DFT (LDA) run on InNH2 (R3m) finished: calculated minimum direct band gap = 1.786 eV
DFT (LDA) run on AgCuZnSiTe4 (I-4) (remark: doubtful: the gap is so narrow that the bands may be crossed or inverted) finished: calculated minimum direct band gap = 0.100 eV